Calculated properties

tetragonal Hf5Fe4Au (space group #123)
functional: r2SCAN
remark: without LO-TO splitting
maximum zone-center phonon frequency (no LO-TO splitting): 253 1/cm

tetragonal Ba7As3N2 (space group #139)
functional: PET-MAD-S 1.6 (machine-learned potential)
remark: without LO-TO splitting
maximum zone-center phonon frequency (no LO-TO splitting): 218 1/cm